First-principles data

DFT (r2SCAN) predicts that Sc8CoGa2 (space group C2/m) has an average Sc Bader charge of 1.13 e, an average Co Bader charge of -3.57 e and an average Ga Bader charge of -2.72 e. DFT (r2SCAN) gives orthorhombic CrFe5Pt6 intermetallic (space group Cmmm) an average Cr Bader charge of 1.05 e, an average Fe Bader charge of 0.75 e and an average Pt Bader charge of -0.80 e. DFT (r2SCAN) predicts that orthorhombic Y6Mg5Sb (yttrium magnesium antimonide) (space group Cmmm) has an average Y Bader charge of 1.06 e, an average Mg Bader charge of -0.82 e and an average Sb Bader charge of -2.27 e. r²SCAN+U predicts that triclinic FeZrF6 (iron zirconium fluoride) (space group P-1) has an average Fe Bader charge of 1.65 e, an average Zr Bader charge of 2.90 e and an average F Bader charge of -0.76 e. DFT (r2SCAN) gives Pt2Cu5Ge (space group Pbam) an average Pt Bader charge of -0.75 e, an average Cu Bader charge of 0.21 e and an average Ge Bader charge of 0.45 e. r²SCAN+rVV10 predicts that HfTi2Te4 (space group C2/m) has an average Hf Bader charge of 1.53 e, an average Ti Bader charge of 1.32 e and an average Te Bader charge of -1.04 e. r²SCAN+rVV10 predicts that trigonal Ca3Te2Se (space group P-3m1) has an average Ca Bader charge of 1.48 e, an average Te Bader charge of -1.46 e and an average Se Bader charge of -1.52 e. r²SCAN+rVV10 gives SrNb4Se8 (space group C2/m) an average Sr Bader charge of 1.54 e, an average Nb Bader charge of 1.49 e and an average Se Bader charge of -0.94 e.